Simulation summary

We ran DFT (PBEsol) on α-tungsten carbide (-2.4% uniaxial strain along [0001]) and found that its in-plane ρλ product is 19.32 10⁻¹⁶ Ω m², its ρ_0λ along c is 31.50 10⁻¹⁶ Ω m², its strain energy E_s is 17.88 meV per atom and its axial stress under uniaxial loading (tensile positive) is -23.39 GPa.
We ran DFT (PBEsol) on PtAg₂ (P-3m1, no. 164) and found that its in-plane ρλ product is 8.007 10⁻¹⁶ Ω m² and its ρ_0λ along c is 14.24 10⁻¹⁶ Ω m².
We ran DFT (PBEsol) on WTaN₂ (P3m1, no. 156) and found that its in-plane ρλ product is 8.706 10⁻¹⁶ Ω m² and its ρ_0λ along c is 11.28 10⁻¹⁶ Ω m².
When cubic zirconium mononitride (-1.5% biaxial strain in the (001) plane) is calculated with r2SCAN meta-GGA, the in-plane ρλ product is 6.464 10⁻¹⁶ Ω m², the ρ_0λ along c is 6.696 10⁻¹⁶ Ω m², the strain energy E_s is 11.41 meV per atom and the average of the two in-plane principal stresses (tension taken as positive) is -10.33 GPa.